DFT results

r²SCAN+rVV10 run on CoF2 (110) surface, reaction Co* + 2 F* + 2 Hhfac(g) → Co vacancy + Co(hfac)2(g) + 2 HF(g) at a top Co atom (originally bonded to 5 F), 1.25 nm² cell (remark: this method missed its lab check on which materials etch; another spin state is close in energy) finished: overall ΔE per removed atom = 2.58 eV
r2SCAN run on Ru (P63/mmc), F-H pair (F off-centre on a vacant Ru site and interstitial H), 96-site supercell finished: F–H distance in the lowest-energy configuration found = 2.23 Å
harmonic transition-state theory on rev-vdW-DF2 run on the reaction Cu(hfac)(cod)* → Cu(hfac)* + cod* on Al-terminated θ-CuAl2(001) precovered with 3.8 C2H5 per nm², 1.83 nm² cell, cod: 1,5-cyclooctadiene, hfac: hexafluoroacetylacetonate (remark: this method missed its lab check on clean surfaces' barriers; the surface itself rearranges; the layer rearranges into a higher form than its reference, and a lower one may exist; may be too fast, as any rise to the separated fragments isn't counted; further bonds break past the saddle) finished: log₁₀ of the reaction probability per gas-surface collision at 300 °C, without blocking by the layer = 0.0
optB86b-vdW on r²SCAN geometries run on niobium(IV) carbide (No. 225), substitutional lanthanum impurity at the niobium site (remark: not checked against measurements; may not be converged with the cell's size) finished: La impurity formation energy, referenced to bulk La and bulk Nb = 3.91 eV